| Formula | Symmetry | Method | 5p-projected electron count per Ba site in the occupied bands | Normalized first moment of the occupied Ba 5p projected density of states about EF [eV] | 5d-projected electron count per Au site in the occupied bands | Normalized first moment of the occupied Au 5d projected density of states about EF [eV] | 5s-projected electron count per In site in the occupied bands | Normalized first moment of the occupied In 5s projected density of states about EF [eV] |
|---|---|---|---|---|---|---|---|---|
| Ba2Au4In3Sb | P-4m2 | r²SCAN | 6.0 | -13.96 | 9.7 | -4.78 | 1.5 | -5.45 |